At the HSE06 level, BaPtZn2Si (space group I4mm, No. 107) (cell parameters taken from BaPtZn2Ge) shows a calculated bandgap of 0.00 eV.

According to PBEsol, PdAu4Sn (space group C2/m) (+0.75% biaxial strain in the (010) plane) has a calculated bandgap of 0.00 eV.

According to AM05, CaMn2NP (space group Cmcm) has a calculated bandgap of 0.00 eV.

According to sX-LDA, TiGeO4 (space group I-4m2, No. 119) (1/1 superlattice) has a calculated bandgap of 4.09 eV.